Computed values

## OH-terminated amorphous SiO₂ (4.1 OH nm⁻²), band of the Si-O stretch of OH bonded to Si (mixed with the motion of the slab's own bonds; bend of OH bonded to Si; the higher in wavenumber of 2 such; 2 modes per cell) at the reacting site before the step O-H* + O-SiMe2(NMe2)* → (O)2SiMe2* + HNMe2 (earlier: SiMe2(NMe2)2 binds at O-H and loses NMe2 as HNMe2), cell area 1.5 nm²
GGA-PBEsol results
remark: one small patch, and a learned potential made the glass
avg. bond length (stretching bonds): 1.606 Å

## adsorbate-free Si(001)-(2x1), band of the antisymmetric Si-Cl stretch of Cl bonded to Si (2 modes per cell) at the reacting site after the step SiHCl3(g) → SiCl3* + H* (at the two atoms of one dimer (bare Si and bare Si)), cell area 2.4 nm²
rev-vdW-DF2 results
remark: the product may have lower forms
avg. bond length (stretching bonds): 2.068 Å

## β-Si3N4(0001) with 6.0 NH2 and 6.0 NH per nm², band of the C-C stretch of CH bonded to two C and Hf (the higher in wavenumber of 2 such; 2 modes per cell) at the reacting site after the step N-H* + HfCp(NMe2)3 → N-Hf(C5H5)(NMe2)2* + HNMe2, 1.5 nm² cell
r²SCAN+rVV10 results
remark: the product may have lower forms
avg. bond length (stretching bonds): 1.415 Å
bond-parallel Cartesian force constant k_∥ between the two bonded atoms: 29.2 eV/Å²
portion of the band attributable to the stated motion: 73 %